First-principles data

[the RPA on a second structure type (on r2SCAN's orbitals)] AgLiF₂ (space group No. 166): relative energy of the chalcopyrite form by the RPA = 9 meV per atom, absolute RPA energy difference from the chalcopyrite form = 9 meV per atom
[the RPA on a second structure type (on r2SCAN's orbitals)] AgTlO₂ (space group No. 166): relative energy of the chalcopyrite form by the RPA = 160 meV per atom, absolute RPA energy difference from the chalcopyrite form = 160 meV per atom